DFT results

RPBE//rev-vdW-DF2 run on the reaction AlI* + H* → Al* + HI* on Al-terminated Al3Ti(110) (remark: only an estimate, as no saddle converged) finished: E_act vs. separately adsorbed reactants = 2.03 eV
DD-r2SCAN run on hexagonal La2O3 (space group P-3m1), Ni on La's site, in its lowest form at each charge (remark: the supercell may bias an open shell's anisotropy; not checked against measurements) finished: formation energy sensitivity to equibiaxial tensile strain in the (001) plane for the defect with charge 0, ∂E_form/∂ε = 198 meV/%, strain derivative of the defect formation energy for uniaxial stress along [100] (tensile strain positive), charge state 0, minimum over defect orientations = 37 meV/%, dE_f/dε for uniaxial stress ∥ [100] (ε > 0 in tension, q = 0, max. over orientations) = 39 meV/%
ωB97M-V/SMD//B3LYP-D4 run on aqueous reaction in which H3PO4 breaks the Sn-O bond of the Sn(CH3)(OH)2-OSn(OH)2CH3 cluster (a model for a tin-oxo metal oxide resist), 3 further explicit waters, etchant at 1 mol/L, a path on which the metal first binds the new group (remark: this method missed its lab check; the metal has fewer neighbors than in many solids, so may react far more easily than its film; the metal may hold too few waters; ωB97M-V's barriers on metals are below measured ones; forms with a further bridge, which can be much lower, were left out) finished: in vacuo electronic energy contribution to the free energy of activation at 25 °C = -10.4 kJ mol⁻¹, implicit solvation contribution to the free energy barrier at 25 °C = 39.0 kJ mol⁻¹, ZPE contribution to ΔG‡ at 25 °C = -9.2 kJ mol⁻¹, thermal enthalpy term ΔH‡_therm of the Gibbs energy of activation at 25 °C = -4.6 kJ mol⁻¹, −TΔS contribution to ΔG‡ at 25 °C = 11.8 kJ mol⁻¹
DFT-r2SCAN run on Zr2Si (space group I4/mcm, tetragonal), Si vacancy (remark: this method missed its lab check on diffusion in compounds; a lower path may exist) finished: migration barrier perpendicular to the c axis = 5.61 eV, basal-plane diffusion activation energy Q, E_f + E_m, stoichiometric composition at 300 °C = 8.12 eV
DFT-PBEsol run on Au self-diffusion along the Σ11 (113)[1-10] symmetric tilt grain boundary in fcc Au (remark: the same calculation in r2SCAN missed its lab check) finished: total activation energy for diffusion along [1-10] = 0.80 eV, total activation energy for diffusion along [33-2] = 1.18 eV
r2SCAN+rVV10 run on lone gold atom on a free-standing one-layer 1T-TiS2 membrane with one missing S atom in the top face, where it lands from above (remark: this method missed its lab check) finished: height relative to the layer mid-plane (negative below) = 1.59 Å
ωB97M-V//ωB97X-D3(BJ) run on the gas-phase reaction SiCl(CH3)3 + cyclo[NHSiH2NHSiH2] → Si(CH3)3(cyclo[NSiH2NHSiH2]) + HCl, second reactant: a molecular model of a silazane ring of two Si; surface modeled: silicon nitride (remark: not checked against measurements; a structure keeps a stray imaginary mode) finished: enthalpy change of the reaction at 298 K = 28.1 kJ mol⁻¹, reaction Gibbs energy Δ_rG at 100 °C and 1 bar = 29.7 kJ mol⁻¹, reaction Gibbs energy Δ_rG at 200 °C and 1 bar = 31.0 kJ mol⁻¹, reaction Gibbs energy Δ_rG at 300 °C and 1 bar = 32.3 kJ mol⁻¹, reaction Gibbs energy Δ_rG at 400 °C and 1 bar = 33.7 kJ mol⁻¹
HSE06-D3(BJ)//r2SCAN+rVV10 run on otherwise chlorine-covered, 2×1-reconstructed (001) surface of silicon, reaction AlCl3(g) → AlCl2* + Cl* (dissociative adsorption) at the two atoms of one dimer (bare Si and bare Si), 2.36 nm² cell (remark: its k-points omit Γ, so the gap may be too wide) finished: computed thin-slab band gap with surface states for the starting surface = 1.56 eV, vacuum-referenced highest occupied level of the unreacted slab = -6.31 eV, vacuum-aligned lowest empty level of the slab before the surface reaction = -4.75 eV, computed thin-slab band gap including surface states at the transition state = 2.29 eV, computed gap between the highest occupied and lowest unoccupied levels of the thin slab bearing the adsorbed products (surface states included) = 2.29 eV
DFT (LDA) run on TiO2 (rutile), (101) film clamped to the lattice of RhO2, space group P21/c (remark: not checked against measurements) finished: total-energy difference (strained minus stress-free cell) = 17.6 meV per formula unit, ⟨σ_∥⟩ (tension positive) = -5.8 GPa, basal-parameter misfit strain imposed on the film plane (+ tensile, − compressive) = -2.71 %, in-plane epitaxial strain applied through c (positive for tension) = 4.85 %
ωB97M-V//ωB97X-D3(BJ) run on gas-phase dissociation GaBr3(OMe2)⁻ (in loosely held pieces) → GaBr2(OMe2)⁻ (as loosely held pieces) + Br (remark: not checked against measurements) finished: E_diss at 0 K = 2.29 eV
rev-vdW-DF2 run on CH3OH coadsorbed with acac on Rh(111) (acac preadsorbed at 1.9 nm⁻²), 1.57 nm² cell, acac: acetylacetonate finished: q_ads (Bader) = 0.07 e, Δφ on adsorption = -0.22 eV, highest harmonic vibrational frequency of the adsorbate = 3220 cm⁻¹
DFT-PBEsol run on La4MgIr (space group F-43m), r2SCAN structure finished: v_F (Fermi-surface average) = 1.69 ×10⁵ m/s
transition-state theory on optB88-vdW//r2SCAN+rVV10 run on native oxide of molybdenum, modeled as amorphous MoO3 with 4.1 OH per nm², tricarbonyl(trimethylenemethane)ruthenium adsorbed, 1.46 nm² cell (remark: not checked against measurements; one patch of a glass that a learned potential made) finished: Arrhenius activation energy for molecular desorption (250 °C) = 0.80 eV, lg(k_des/s⁻¹), molecular desorption, T = 150 °C = 7.7, lg(k_des/s⁻¹), molecular desorption, T = 250 °C = 9.6, lg(k_des/s⁻¹), molecular desorption, T = 350 °C = 10.8, lg(k_des/s⁻¹), molecular desorption, T = 450 °C = 11.6
PBEsol + non-self-consistent spin-orbit coupling on rescaled r2SCAN geometries run on Os (space group P63/mmc, hexagonal), free-standing (0001) slab, 1.51 nm thick,, 7 atomic layers, 300 K, current along [11-20] (remark: not checked against measurements) finished: ballistic conductance per unit width for a Fermi level shift of -0.2 eV = 24.5 G₀/nm, ballistic conductance per unit width for a Fermi level shift of -0.1 eV = 24.6 G₀/nm, ballistic conductance per unit width for a Fermi level shift of +0.1 eV = 26.8 G₀/nm, ballistic conductance per unit width for a Fermi level shift of +0.2 eV = 26.4 G₀/nm
r2SCAN ΔSCF on r2SCAN+rVV10 geometries run on clean monoclinic HfO2(-111) surface, Cl atom (bonded to Zr, and to Hf of the surface; one of 2 alike) of intact adsorbed ZrCl4, coverage 0.76 per nm² (remark: not checked against measurements; partly dissociated, with a bond stretched by over 18%) finished: Cl 2p3/2 binding energy shift relative to Cl bonded to Zr in gas-phase ZrCl4 = -2.24 eV, Cl 2p3/2 XPS shift due to initial-state effects, relative to Zr-bound Cl in ZrCl4 vapor = -1.06 eV, screening contribution to the Cl 2p3/2 binding energy shift with respect to Cl bound to Zr in gaseous ZrCl4 = -1.18 eV
r2SCAN ΔSCF on r2SCAN+rVV10 geometries run on bare Ru(0001), C atom (in C2H6N; bonded to 3 H and N; one of 2 alike) of the adsorbed product of the step SiMe3(NMe2) → SiMe3* + NMe2*, coverage 0.99 per nm² (remark: not checked against measurements; the product may have lower forms) finished: C 1s core-electron binding energy shift (ΔCEBE) from C with 3 H and one N as bonded neighbours in an isolated DMATMS molecule, adsorbate-free work function added = -1.01 eV, initial-state shift ΔE_init(C 1s) relative to C bonded to 3 H and N in a free SiMe3(NMe2) molecule, corrected by adding the work function of the slab without adsorbate = 1.71 eV, electronic relaxation component of the C 1s core-electron binding energy (CEBE) shift from C coordinated by 3 H and one N in gas-phase N,N-dimethyltrimethylsilylamine, corrected by adding the adsorbate-free substrate's work function = -2.72 eV
DFT-r2SCAN run on low-density amorphous InGaZnO4 (5.53 g/cm³), In atom (bonded to 5 O; 2.54 Å from the defect) at interstitial H (charge -1; as a hydroxyl; nearest metals Zn at 2.3 Å, In at 2.5 Å, In at 2.6 Å, In at 3.0 Å and Ga at 3.5 Å) (remark: not checked against measurements; a learned potential made the glass; metals trap two of the electrons, and in HSE06 such forms are almost never as stable as charge +1; includes a lasting rearrangement of the glass; without the cell's charged background, about 0.2 eV higher per unit of positive charge; with the core hole its sign may differ) finished: initial-state In 1s core-level shift (CLS) from the mean In binding energy in the defect-free film = -0.12 eV, initial-state ΔBE(In 1s) vs. the same atom without the defect = -0.51 eV
LC-ωPBE-D3(BJ)/SMD//B3LYP-D4 run on aqueous reaction of the OH⁻ ion with Y(OH)2(H2O)–OSi(OH)3 (a molecular model of yttrium silicate) to cleave the Y–O linkage, 3 further explicit waters, etchant at 1 mol/L, hydrolysis (remark: this method missed its lab check; the metal has fewer neighbors than in many solids, so may react far more easily than its film; the metal may hold too few waters; ωB97M-V's barriers on metals are below measured ones; forms with a further bridge, which can be much lower, were left out) finished: Gibbs energy of activation at 25 °C taken as the largest increase from the reactants or any preceding minimum = 32.9 kJ mol⁻¹, common logarithm of the transition-state theory (TST) rate per bond per second in 1 molar etchant at 25 °C = 7.0
ωB97M(2)//PBE0-D3(BJ) run on gas-phase reaction Mo(NEtMe)6 + H2O → Mo(NEtMe)5(OH) + HNEtMe (remark: not checked against measurements; the barrier from the reactants' complex may be much higher) finished: single-step enthalpy barrier at 298 K from separated reactants = 182.7 kJ mol⁻¹
ωB97M(2)//PBE0-D3(BJ) run on gas-phase reaction SnCl2(OiPr)2 → SnCl2(OiPr) + OiPr (remark: not checked against measurements) finished: bond dissociation enthalpy, ΔH_298 = 322.7 kJ mol⁻¹
r2SCAN+rVV10 run on antipolar orthorhombic (Pbca) HfO2 with V on 3.12% of the cation sites and N on 1.56% of the anion sites, stress-free, one quasi-random Hf31VO63N cell finished: mean q_B(V) = 2.17 e, mean q_B(Hf) = 2.73 e, mean q_B(O) = -1.36 e, mean q_B(N) = -1.16 e
HSE06 on r2SCAN+rVV10 geometries run on the 180° domain wall on (110) in polar orthorhombic (Pca21) Hf0.5Zr0.5O2, with the tetragonal pattern kept and the polar layers in register, cations ordered in planes that alternate along c (remark: not checked against measurements) finished: computed band gap E_g (of a single domain, on the supercell's k-mesh) = 5.63 eV, computed band gap E_g (with the walls, on the supercell's k-mesh) = 5.46 eV, valence-band offset relative to a single domain = 0.16 eV, ΔE_CBM (vs. single domain) = -0.02 eV
r2SCAN+rVV10 run on bare Cu(111) slab, reaction IiPr → C9H15N2* + H* (by C-H scission; IiPr = 1,3-diisopropylimidazol-2-ylidene), 1.48 nm² cell finished: Bader charge of the reacting C atom at the transition state = 0.23 e, Bader charge of the reacting H atom at the transition state = -0.12 e
HSE06 on r2SCAN geometries run on amorphous oxide with a metal composition of In:Ga:Zn = 2:1:1, In atom (bonded to 6 O; 3.25 Å from the defect) at interstitial H (charge -1; as H on metal; nearest metals In at 1.8 Å, Zn at 2.0 Å, In at 2.8 Å, In at 2.9 Å and Ga at 2.9 Å) (remark: such values missed their lab check, which had only other elements; a learned potential made the glass; usually not the lowest form at this charge) finished: ¹¹⁵In quadrupole coupling C_Q (eQV_zz/h) = 109 MHz